crystal	symmetry	system	theory	remark	result
Ca6AuZn5	Cmmm	-	hybrid DFT (HSE06)	-	theoretical bandgap energy 0.00 eV
Sr2Ca6Ir	Fm-3m	copper substitutional on iridium (Cu_Ir), sublattice concentration 1/4	PET-MAD-S 1.6 (machine-learned potential)	-	substitutional energy 1.53 eV
Cr2NiB2	P4/mbm	neutral Cr-on-Ni antisite, 40-atom cell, from the pure elements	DFT (r2SCAN)	-	formation enthalpy -0.17 eV
YScIn2N4	Cmmm	neutral yttrium monovacancy (V_Y), supercell size: 32 atoms, reference: pure elements	hybrid DFT (HSE06)	doubtful: it includes the strain energy of another functional's geometry	formation enthalpy 10.37 eV
Sc2Ni2Si(100)	Immm	film 3.9 angstroms in thickness	SOGGA	doubtful: it includes the strain energy of another functional's geometry	surface energy γ 2.03 J m-2
InGaAlSb3	Cm	silicon substitutional on antimony (Si_Sb) (next to 1 Al, 1 Ga and 2 In), sublattice concentration 1/18	hybrid DFT (HSE06)	-	theoretical largest energy gap near the Fermi level 0.957 eV; theoretical HOMO-LUMO gap 0.000 eV
K4Cu2AsSb	Amm2	germanium substitutional on arsenic (Ge_As), sublattice concentration 1/4	DFT (PBEsol)	doubtful: the moment doesn't fit the electron count, so bands are partly filled on this k-mesh	total spin magnetic moment of the cell 0.778 μ_B; maximum local spin moment 0.122 μ_B
Ti3TaC	C2/m	neutral carbon monovacancy (V_C), 30-atom simulation cell	r2SCAN+SOC	-	density of states within about 0.4 eV of the Fermi energy 0.955 states/eV per atom
Ni2Al5(001)	C2/c	film 6.6 angstroms in thickness	hybrid DFT (HSE06)	-	density of states within about 0.2 eV of the Fermi energy 0.318 states/eV per atom
SrYPt2P2	P-3m1	selenium substitutional on phosphorus (Se_P), sublattice concentration 1/8	DFT (r2SCAN)	-	density of states within about 0.4 eV of the Fermi energy 0.249 states/eV per atom
Fe2PtPdSiGe	P4mm	-	DFT (PBEsol)	-	density of states within about 0.4 eV of the Fermi energy 0.703 states/eV per atom; spin polarization near EF -66.37 %; maximum local spin moment 1.846 μ_B
Cr5Ir	P4/mmm	-	DFT (r2SCAN)	doubtful	magnetic moment per atom 0.43 μ_B/atom